Computed values

| Formula | Symmetry | Functional | Remark | net spin moment [μ_B/atom] |
|---|---|---|---|---|
| NaAlH2 | Cmcm | r2SCAN meta-GGA | - | 0.0 |
| NbBeB | P63/mmc | r2SCAN meta-GGA | - | 0.0 |
| triclinic BaO$_4$Sb$_2$ | P$\bar{1}$, no. 2 | r2SCAN+rVV10 | - | 0.0 |
| cubic sodium lithium copper antimonide (NaLiCuSb) | F$\bar{4}$3m, no. 216 | HSE06 hybrid DFT | - | 0.0 |
| triclinic calcium cobalt oxide (Ca$_3$Co$_5$O$_{10}$) | P1, no. 1 | r2SCAN+U | the magnetic order is undecided | 0.1 |
| tetragonal thallium gold iodide (TlAuI$_2$) | I$\bar{4}$2m, no. 121 | r2SCAN+rVV10 | - | 0.0 |
| orthorhombic F$_6$IMnP | Imma, no. 74 | HSE06 hybrid DFT | - | 0.0 |
| tetragonal manganese cobalt gallium carbide (Mn$_4$Co$_3$GaC) | P4/nmm, no. 129 | r2SCAN meta-GGA | - | 1.9 |
| orthorhombic cesium thallium tin telluride (CsTlSnTe$_3$) | Cmcm, no. 63 | r2SCAN+rVV10 | - | 0.0 |
| cubic Bi$_2$O$_{12}$Si$_3$Sr$_3$ | Ia$\bar{3}$d, no. 230 | r2SCAN meta-GGA | - | 0.0 |
| tetragonal Dy$_3$Tl$_2$ intermetallic | P4/mbm, no. 127 | GGA-PBE | 4f moments left out | 0.0 |
| triclinic lanthanum manganese nitride (La$_2$Mn$_3$N$_4$) | P$\bar{1}$, no. 2 | r2SCAN meta-GGA | - | 0.0 |